| compound | space group | method | stiffness matrix element C44 [GPa] | isotropic Poisson ratio (VRH) | v_L (polycrystal) [km s⁻¹] | transverse elastic wave velocity in the polycrystal [km s⁻¹] | elastic-constant Debye temperature T_D [K] |
|---|---|---|---|---|---|---|---|
| Ag1 Al1 Sc1 Zn1 | F4̄3m, no. 216 | r²SCAN | 61.46 | 0.329 | 5.001 | 2.526 | 328.6 |